Computed values

Calculations on Ta7VAu4 in I4mm with PET-OMat-S (machine-learned potential) yield a shear modulus (Hill average) of 55.18 GPa, a Young's modulus (Hill average) of 150.6 GPa, an elastic constant C11 of 295.8 GPa, an elastic constant C12 of 112.2 GPa, an elastic constant C13 of 153.0 GPa and an elastic constant C33 of 244.9 GPa.
With PET-OMAD-S (machine-learned potential), we obtain for Na3VTe4 in P-43m (remark: without LO-TO splitting) a highest zone-center phonon frequency of 312 cm⁻¹.